Compound & Case & Functional & Result \\
\hline
single H$_{2}$O molecule interacting with a perfect freestanding hexagonal SiO$_{2}$ bilayer & in the van der Waals well & HSE06-D3(BJ) on r²SCAN+rVV10 geometries & theoretical gap between the highest occupied and lowest unoccupied states at Γ for a sheet supercell of 84 atoms 6.37 eV \\
one Ar atom on a free-standing trigonal prismatic (1H) WS$_{2}$ monolayer with one top-plane S atom removed & in its physisorption well on the upper side & HSE06-D3(BJ) on r²SCAN+rVV10 geometries & theoretical gap between the highest occupied and lowest unoccupied states at Γ for a sheet supercell of 80 atoms 1.93 eV \\